## Pb (001) on a Mo2C (111) substrate
r²SCAN+rVV10 results
work of separation W_sep: 2.08 J/m2
work of adhesion (capped at twice the metal surface energy): 0.93 J/m2
equilibrium contact angle: 0 °
interface spacing: 1.39 angstrom

## largely disordered Ti3Tl on amorphous ZrO2 with 2 O/nm² between them
DFT (r2SCAN) results
remark: a learned potential made the glass; this method failed its lab check
effective metal work function: 3.543 eV

## Cu3Ru electrode on a-SiO2
DFT (r2SCAN) results
remark: a learned potential made the glass
effective metal work function: 4.113 eV
vacuum work function of the electrode cleaved from the insulator: 4.298 eV
rigid work of separation: 0.622 J/m2

## ZnS0.1875Se0.8125/Zn0.875Cd0.125Se0.9375Te0.0625 on GaAs(110)
HSE06 + SOC results
barrier height for electrons going from ZnS0.1875Se0.8125 to Zn0.875Cd0.125Se0.9375Te0.0625: -0.060 eV
barrier height for holes going from ZnS0.1875Se0.8125 to Zn0.875Cd0.125Se0.9375Te0.0625: -0.306 eV
computed E_g(ZnS0.1875Se0.8125): 2.358 eV
computed E_g(Zn0.875Cd0.125Se0.9375Te0.0625): 1.992 eV

## Co3Mg electrode on a-HfSiO4
r²SCAN with HSE06 band edges results
remark: a learned potential made the glass; doubtful
p-type Schottky barrier height: 4.935 eV

## Au3Cu/AlN (0001) Schottky contact
DFT (r2SCAN) results
interfacial energy per unit area (γ_int): 1.70 J/m2

## Nb(110) on BaO(110) (rock salt structure)
r²SCAN+rVV10 results
remark: this method failed a lab check: a work of adhesion's change between two substrates
work of separation W_sep: 1.76 J/m2
work of adhesion (capped at twice the metal surface energy): 1.76 J/m2
equilibrium contact angle: 107 °

## Hf5Ge3/InAs (001) Schottky contact
DFT (r2SCAN) results
interfacial energy per unit area (γ_int): -0.13 J/m2

## CuAu (101) on a NaCl (110) substrate
r²SCAN+rVV10 results
interface spacing: 2.64 angstrom

## F-43m AlAs(110) on Pnma Sb2S3(100)
r²SCAN+rVV10 results
work of separation W_sep: 0.40 J/m2
shortest nearest-neighbour distance across the interface: 2.41 angstrom
dipole potential step across the interface: 0.74 eV

## SiGe3/a-Y0.8Ta0.2O1.7 interface
dielectric-dependent PBE0 results
remark: a learned potential made the glass; this method failed its lab check
computed gate dielectric bandgap: 5.838 eV

## VIr3 (100) [Pm-3m]/Ba4Sb2O (001) [I4/mmm]
r²SCAN+rVV10 results
remark: this method failed a lab check: work of separation
work of separation W_sep: 1.99 J/m2

## AgInS2 (110) [I-42d] on an AlInP2 (100) [P-4m2] [zincblende (110)] substrate
r²SCAN+rVV10 results
remark: not checked against measurements
barrier height for holes going from AgInS2 to AlInP2: -0.25 eV
barrier height for electrons going from AlInP2 to AgInS2: -1.26 eV

## Si→C substitution at the TiSi(001)/Si(111) junction interface, areal density 1.95 × 10¹⁴ cm⁻²
DFT (r2SCAN) results
remark: another sort of site lies lower; the contact is strongly strained; a lone dopant may differ; an idealized interface; this method failed its lab check
energy of segregation from the silicon interior to the interface: -1.07 eV
segregation energy E_seg from the TiSi interior: -1.76 eV
E(impurity in TiSi) − E(impurity in Si): 0.69 eV

## Gd3Si5 on GaN(0001)
r²SCAN with HSE06 band edges results
remark: this method failed its lab check; 4f levels left out
n-type Schottky barrier height: 0.67 eV
p-type Schottky barrier height: 2.48 eV

## AuAl2/Cd2SeTe (110) Schottky contact
r²SCAN with HSE06 band edges results
remark: this method failed a lab check: a barrier's change between two contacts on one III–V crystal; this method failed a lab check: a barrier's change between two nitrides or other such compounds on Si or Ge
n-type Schottky barrier height: 0.03 eV
p-type Schottky barrier height: 1.07 eV

## ZrS (001) [P4/nmm] contact on SrGa4O7 (110) [C2/c]
r²SCAN+rVV10 with HSE06 band edges results
remark: this method failed a lab check: a barrier's change between two metals on one substrate
n-type Schottky barrier height: 0.38 eV
p-type Schottky barrier height: 3.99 eV

## Rh (001) on a NaCl (001) substrate
r²SCAN+rVV10 with HSE06 band edges results
n-type Schottky barrier height: 2.55 eV

## Si→P substitution at the IrSi(001)/Si(111) junction interface, areal density 1.3 × 10¹⁴ cm⁻²
hybrid DFT (HSE06) results
remark: an idealized interface; the same calculation in r2SCAN failed its lab check
electron Schottky barrier height: 0.26 eV
Schottky barrier height for holes: 0.89 eV

## Au2Se3O10 homobilayer
r²SCAN+rVV10 results
ideal work of separation: 0.389 J/m2
interlayer sliding stiffness: 33.0 GPa/nm
interlayer gap measured between outermost atom centers: 0.291 angstrom

## FeNi (101) [P4/mmm]/Al5C3N (0001) [P63/mmc]
r²SCAN+rVV10 results
remark: this method failed a lab check: work of separation
work of separation W_sep: 1.92 J/m2

## crystalline ZrN on amorphous Al2O3 with 7 O/nm² between them
DFT (r2SCAN) results
remark: a learned potential made the glass; this method failed its lab check
effective metal work function: 4.853 eV

## CaSi/ZnTe (110) Schottky contact
DFT (r2SCAN) results
interfacial energy per unit area (γ_int): -1.00 J/m2

## VSe2/ML PdSe2
r²SCAN+rVV10 results
unrelaxed W_sep: 0.313 J/m2
interface distance d: 3.085 angstrom
WF of the contact: 5.216 eV
vacuum level shift on adding the 2D layer: -0.005 eV

## ReSi3 electrode on a-HfSiO4
r²SCAN with HSE06 band edges results
remark: a learned potential made the glass; doubtful
p-type Schottky barrier height: 4.544 eV

## TiSi2 (010) [Cmcm]/VH2 (111) [Fm-3m]
r²SCAN+rVV10 results
work of separation W_sep: 2.68 J/m2
shortest nearest-neighbour distance across the interface: 1.76 angstrom
interfacial contact potential: -0.64 eV

## Pt3Sn (111) on a Ti-terminated Ti2AlN (0001) substrate
r²SCAN+rVV10 results
interface spacing: 2.24 angstrom

## ML WS2/a-Mg0.6P0.4O1.6 interface
dielectric-dependent PBE0 results
remark: a learned potential made the glass; this method failed its lab check
computed gate dielectric bandgap: 8.401 eV

## GaN/a-Al0.6Hf0.4O1.46N0.16 interface
r²SCAN with hybrid band edges results
remark: a learned potential made the glass
barrier height for holes going from GaN to Al0.6Hf0.4O1.46N0.16: 0.717 eV

## Hf2Si/Si (111) Schottky contact, with segregated Ag
DFT (r2SCAN) results
interfacial energy per unit area (γ_int): 1.03 J/m2

## largely disordered Ti3Cd electrode on a-ZrO2, with 4.5 interfacial O atoms per nm²
DFT (r2SCAN) results
remark: a learned potential made the glass
vacuum work function of the electrode cleaved from the insulator: 3.701 eV

## Tb (0001) [P63/mmc] contact on MgF2 (100) [P42/mnm]
r²SCAN+rVV10 with HSE06 band edges results
remark: this method failed a lab check: a barrier's change between two metals on one substrate; 4f levels left out
n-type Schottky barrier height: 1.97 eV
p-type Schottky barrier height: 7.66 eV